DFT results

We ran r²SCAN+U on orthorhombic NaFe(TeO3)2 (Pbca) and found that its nearest neighbours (Te–O) is 1.86 Å, its nearest neighbours (Fe–O) is 1.95 Å and its nearest neighbours (Na–O) is 2.42 Å.
When rhombohedral LaMg2Pd4Al (R-3m) is calculated with r²SCAN, the reflectance (450 nm) is 52 %, the reflectance (550 nm) is 58 %, the reflectance (633 nm) is 68 % and the reflectance (650 nm) is 69 %.
We ran r²SCAN+U on Cd2FeGeO4 (P1) and found that its mean spins with what they induce (Fe) is 4 μB.
We ran r²SCAN on orthorhombic Sc3SbO7 (C222_1) and found that its calculated least direct gap slope with log volume is 1.50 eV and its hydrostatic bulk modulus is 159 GPa.